Calculated properties

formula; case; theory; remark; infrared intensity (per cell, field normal to the surface) [km/mol]
hydroxylated α-cristobalite SiO2(101) (single silanols, 4.9 OH/nm²); "band of the bend of OH bonded to Si (the higher in wavenumber of 2 such; one mode per cell) at the reacting site after the step O-HfBr3* + H2O → O-HfBr2(OH)* + HBr (earlier: HfBr4 binds at O-H and loses Br as HBr), 1.6 nm² per periodic cell"; r²SCAN+rVV10; "not checked against measurements; the product may have lower forms"; 7.2